Formula & Space group & Case & Theory & Remark & Result \\
\hline
reaction Al(CH3CH(CH2)CH3)(EtCp)* → Al(EtCp)* + CH3CH(CH2)CH3* on Al/Ni-terminated NiAl(110) & - & - & harmonic transition-state theory on optB88-vdW//rev-vdW-DF2 & the same calculation in rev-vdW-DF2 missed its lab check on barriers & log10 of the forward rate constant in s⁻¹ at 200 °C 8.0; log10 of the forward rate constant in s⁻¹ at 300 °C 8.7; log10 of the forward rate constant in s⁻¹ at 400 °C 9.3; common logarithm of the rate constant of the back reaction in s⁻¹ per site, at 300 °C and unit coverages 9.1 \\
amorphous SiO2 with 4.1×10¹⁴ OH/cm² & - & reaction O-H* + (O)2AlEt* → (O)3Al* + C2H6 (later ligand exchange; following O-H* + AlEt3 → O-AlEt2* + C2H6 and then O-H* + O-AlEt2* → (O)2AlEt* + C2H6; the grafted Al is bonded to two O of the surface), periodic surface cell, 1.45 nm² & r²SCAN+rVV10 & not checked against measurements; may be largely strain; one patch of a glass that a learned potential made & energy of reaction to the separated products 0.84 eV \\
m-ZrO2 & - & point defect Cu_Zr & r²SCAN with HSE06 band edges & less sure for a partly filled d or f shell; the host's gap may be too narrow; this method missed its lab check & charge-state transition level (2+/+) referenced to the VBM 0.73 eV; charge-state transition level (2+/+) under the CBM 4.48 eV; charge-state transition level (+/-) referenced to the VBM 0.96 eV; charge-state transition level (+/-) under the CBM 4.25 eV; charge-state transition level (-/2-) referenced to the VBM 1.90 eV; charge-state transition level (-/2-) under the CBM 3.31 eV \\
free-standing (112) slab of tetragonal (P42/nmc) HfO2 with 8 cation layers & - & indexed with a = 3.6 Å, b = 3.6 Å, c = 5.2 Å, clean slab biaxially strained by -3% & HSE06 on r²SCAN+rVV10 geometries & not checked against measurements; it may have no barrier to the lower form; only metastable; the k-mesh can miss a band edge & E_vac − E_VBM averaged over both surfaces 6.71 eV; electron affinity averaged over both surfaces 1.91 eV; theoretical E_gap (counting any surface states) 4.8 eV \\
hydrogen-passivated Si0.5Ge0.5(100)-2×1 surface with a single H bonded to every dimer atom & - & etch step (*Ge)(*GeH)(*Si)SiH + H(g) → (*GeH)(*Si)SiH2 + *Ge• (H• breaking the Si-Ge back bond, from the Si side), at a site with one Si that starts bonded to H at 1.49, Si at 2.36, Ge at 2.40 and Ge at 2.45 Å, whose 2.40 Å bond breaks, 1.22 nm² cell & r²SCAN+rVV10 & its k-points omit Γ, so the gap may be too wide; one random arrangement of the alloy & highest occupied orbital energy of the initial slab on the absolute vacuum scale -5.06 eV; slab LUMO energy vs. vacuum before the reaction step -3.38 eV \\
Si & - & H_i–O_i pair, spin magnetic moments of 0 and 1 μB in charge states +1 and 0, respectively & DD-r²SCAN & one charge is never the lowest (negative U); such values missed their lab check & vertical emission energy for radiative capture of an electron by the defect in charge state +1 0.20 eV; Franck-Condon photoionization energy for electron release from charge 0 0.35 eV; vertical luminescence energy for valence-band hole capture, initial defect charge 0 0.80 eV; Franck-Condon photoionization energy for hole release from charge +1 0.95 eV \\
amorphous In-Ga-Zn-O (In:Ga:Zn = 2:1:3) & - & O atom (neighbours Zn at 2.01 Å (which has 4 O), In at 2.19 Å (6 O), In at 2.21 Å (6 O), In at 2.23 Å (6 O)), melt-quench model no. 1, without defects & DFT (r2SCAN) & not checked against measurements; a learned potential made the glass & initial-state ΔBE(O 1s) vs. the O mean in the defect-free film 0.00 eV \\
β-Si3N4 & P63/m & vacancy of Si, charge -4 & DFT (r2SCAN) & such values missed their lab check & initial-state N 1s core-level binding energy shift relative to the pristine crystal for an atom 1.1 Å from the defect center -4.60 eV; initial-state N 1s core-level binding energy shift relative to the pristine crystal for an atom 1.8 Å from the defect center -2.35 eV; initial-state contribution to the N 1s XPS binding-energy shift from the pristine crystal, averaged over 2 atoms 2.1 Å from the defect centre -2.05 eV; initial-state N 1s core-level binding energy shift relative to the pristine crystal for an atom 3.0 Å from the defect center -3.94 eV; initial-state contribution to the N 1s XPS binding-energy shift from the pristine crystal, averaged over 2 atoms 3.1 Å from the defect centre -4.33 eV \\
a-InGaZnO4 cooled at a rate of 270 × 10¹² K/s & - & In atom (bonded to 4 O; 3.66 Å from the defect) at an O vacancy (charge +2; the missing O was bonded to 1 In, 1 Ga and 1 Zn; nearest metals In at 1.9 Å, Zn at 2.0 Å, Ga at 2.5 Å, Ga at 3.1 Å and Ga at 3.3 Å) & HSE06 on r²SCAN geometries & such values missed their lab check, which had only other elements; a learned potential made the glass & ¹¹⁵In NQCC (C_Q) 297 MHz \\
C at the Σ11(113)[1-10] STGB in bcc Mo & - & interstitial, 3.04 solute atoms/nm² & DFT (r2SCAN) & - & min. C-Mo interatomic distance, d_min 2.18 angstrom; net Bader charge of the C solute atom -1.57 e; Δδn (normal expansion, relative to clean GB) 0.05 angstrom \\
the reaction AlH(CH3)2* + TiF4* → AlH(CH3)2F* + TiF3* on Al-terminated Al3Ti(110) & - & - & optB88-vdW//rev-vdW-DF2 & the same calculation in rev-vdW-DF2 missed its lab check & activation barrier with respect to the separately adsorbed reactants 0.74 eV \\
wurtzite AlN with Sr on 25% of the cation sites and Hf on 25% of the cation sites & - & stress-free, one quasi-random Al24Sr12Hf12N48 cell, single domain & hybrid DFT (HSE06) & the same calculation in r2SCAN+rVV10 missed its lab check & piezoelectric strain coefficient d33 20.0 pm/V; piezoelectric strain coefficient d31 -7.5 pm/V; piezoelectric strain coefficient d15 -4.4 pm/V; effective piezoelectric coefficient d33,f of a clamped film along c 10.50 pm/V \\
formation of the neutral complex [Mn(C3H2O4)(H2O)4] from [Mn(H2O)6]²⁺ and C3H2O4²⁻ with release of 2 H2O in aqueous solution & - & ligand, in any protonation state: malonate & ωB97M-V/SMD//B3LYP-D4 with no outer waters & this method missed its lab check; the method's mean absolute error on like measurements is 8.1 log units & log K for binding at 25 °C 12.4; standard Gibbs free energy of reaction at 25 °C -70.9 kJ mol⁻¹ \\
Cu & #225 & substitutional Nb on the Cu site at the maximum of the generalized stacking fault energy (GSFE) curve for 1/2[1-10] slip on the (110) plane & RPBE on r²SCAN geometries & not checked against measurements; the reference site may not be converged & E_seg at the site nearest the fault plane, negative for binding -0.002 eV; E_seg at the most stable site near the fault, negative for binding -0.124 eV \\
H_i in the interfacial region of Si3N4 on Si(001) & - & Δz = 0.2 Å into Si from interface 2, 1 N bonded in the +1 state, 1 Si in the -1 state & hybrid DFT (HSE06) & one site in one model; includes a wider rearrangement of the stack; its depth differs with its charge; this method missed its lab check & effective electron correlation energy, U_eff, of the defect in charge state 0 -3.35 eV \\
cubic Y2O3 & #206 & point defect H_O & DD-RSH-CAM & - & shortest H–Y bond length, q = +1 2.35 angstrom; hydrogen displacement from the lattice site in the +1 charge state 0.05 angstrom; shortest H–Y bond length, q = -1 2.29 angstrom; hydrogen displacement from the lattice site in the -1 charge state 2.33 angstrom \\